Simulation summary

Ga2AlPAs2 (I-4m2, #119), zinc substituting for aluminum (Zn_Al), 1 in 5 / PBEsol / substitution energy E_sub 1.1 eV
GST225 (Cm, #8), bismuth substituting for germanium (Bi_Ge) (site 2 of 2), 1 in 8 / PBEsol / substitution energy E_sub -0.2 eV
ordered Ta0.5Nb0.5MoAl6 (Pmmm, #47), vanadium substituting for molybdenum, 1 in 4 / PBEsol / substitution energy E_sub -0.2 eV
ordered In0.75Ga0.25P (Amm2, #38), lead substituting for gallium (Pb_Ga), under -0.75% of biaxial strain in the (001) plane, 1 in 4 / rSCAN (remark: doubtful: it includes the strain energy of another functional's geometry) / substitution energy E_sub 1.7 eV
RbSn2AsBr2 (P-6m2, #187), selenium substituting for bromine (Se_Br), 1 in 8 / LDA (remark: doubtful: it includes the strain energy of another functional's geometry) / substitution energy E_sub 1.2 eV
cubic spinel trigermanium tetranitride, indium substituting for germanium (In_Ge) (4-fold site), 1 in 12 / PBE+rVV10L (remark: doubtful: it includes the strain energy of another functional's geometry) / substitution energy E_sub 2.1 eV
cuprite (red copper oxide), hydrogen substituting for oxygen (H_O), 1 in 8 / r2SCAN (remark: doubtful) / substitution energy E_sub 3.3 eV
AlCu (R-3m, #166), cadmium substituting for aluminum (Cd_Al), 1 in 16 / PET-OMAD-S (machine-learned potential) / substitution energy E_sub 0.7 eV
strontium (Fm-3m, #225), barium at a substitutional site (Ba_Sr), 1 in 27 / PBE (remark: doubtful) / substitution energy E_sub 0.2 eV
SnSiGe2 (P3m1), Bi substituting for Sn (next to 4 Ge), 1 in 8 / PBE / substitution energy E_sub 0.7 eV
zinc monosulfide (R3m, #160), arsenic substituting for sulfur (As_S) (site 1 of 3), 1 in 12 / revPBE (remark: doubtful: it includes the strain energy of another functional's geometry) / substitution energy E_sub 2.3 eV
TiNbCo4 (F-43m, #216), nickel substituting for cobalt (Ni_Co), 1 in 16 / LDA / substitution energy E_sub 0.1 eV
Rb (Im-3m), Ba substituting for Rb, 1 in 32 / PBE / substitution energy E_sub 0.5 eV
SiSn (P1), P substituting for Si (site 4 of 4), 1 in 16 / PBE (remark: doubtful: it includes the strain energy of another functional's geometry) / substitution energy E_sub 0.2 eV
ilmenite-type manganese metagermanate (R-3, #148), tin substituting for germanium (Sn_Ge), 1 in 8 / PBEsol / substitution energy E_sub 0.5 eV
Al3PSb2 (Cm, #8), tin substituting for phosphorus (Sn_P), 1 in 5 / PW91 (remark: doubtful: it includes the strain energy of another functional's geometry) / substitution energy E_sub 2.0 eV
NaSn2 (C2/m, #12), lead substituting for tin (Pb_Sn) (site 2 of 5), 1 in 16 / r2SCAN (remark: doubtful: it includes the strain energy of another functional's geometry) / substitution energy E_sub 0.1 eV
CaHfAs2 (R-3m), Sc substituting for Hf, under -0.5% of biaxial strain in the (0001) plane ({111} on the underlying cubic axes), 1 in 7 / PBE (remark: doubtful: it includes the strain energy of another functional's geometry) / substitution energy E_sub -0.2 eV
SnGeSi3 (R3m), Sb substituting for Sn (site 2 of 2), 1 in 6 / r²SCAN+rVV10+SOC (remark: doubtful: it includes the strain energy of another functional's geometry) / substitution energy E_sub 0.7 eV
TaWMo2Se8 (Pmm2, #25), iodine substituting for selenium (I_Se) (next to 1 Mo and 2 W), 1 in 16 / PBE+D3(BJ) / substitution energy E_sub 0.8 eV
silicon(IV) sulfide, gallium substituting for silicon (Ga_Si) in a sheet, 1 in 8 / PET-OMat-S (machine-learned potential) / substitution energy E_sub 0.9 eV
ordered In0.75Ga0.25Se0.75S0.25 (P3m1, #156), cadmium substituting for indium (Cd_In) (site 1 of 3), under +3% of biaxial strain in the (0001) plane (on the ordered crystal's own axes), 1 in 12 / PBE+D3 (remark: doubtful: it includes the strain energy of another functional's geometry) / substitution energy E_sub 0.7 eV
WMoSe4 (P-6m2), Sb substituting for Mo, under -1.6% of biaxial strain in the (0001) plane, 1 in 4 / PBE (remark: doubtful: it includes the strain energy of another functional's geometry) / substitution energy E_sub 5.6 eV
A15 Mo3Al, silver substituting for aluminum (Ag_Al), 1 in 8 / MACE-MPA-0 (machine-learned potential) / substitution energy E_sub 2.7 eV